Task: estimate the PET-MAD-S 1.6 (machine-learned potential) result for trigonal TiNbAlC (#164) ((0001) in-plane biaxial strain of -0.75%).
Answer: volume 14.1 Å³ per atom

Task: estimate the PET-OMat-S (machine-learned potential) result for MnCo7 (P4/mmm) (-1.2% biaxial strain in the (001) plane).
Answer: volume 10.9 Å³ per atom